HSE06 predicts that F occupying the oxygen site in a-Ga₂O₃ (at an O site originally bonded to Ga at 1.86 Å, Ga at 1.89 Å, Ga at 1.96 Å) (remark: a learned potential made the glass; not checked against measurements; one site in one model) has a Fermi level, counted upwards from the conduction band minimum, at which the ion takes two electrons and parts into a neutral O vacancy and a distant ion (charge +1) of 0.06 eV. optB88-vdW//rev-vdW-DF2 gives the elementary step CCHCHCHCHC* + * → CCHCHCHCC* + H* on Pt(111) (remark: not checked against measurements) a reaction energy for separately adsorbed reactants and products of 0.48 eV.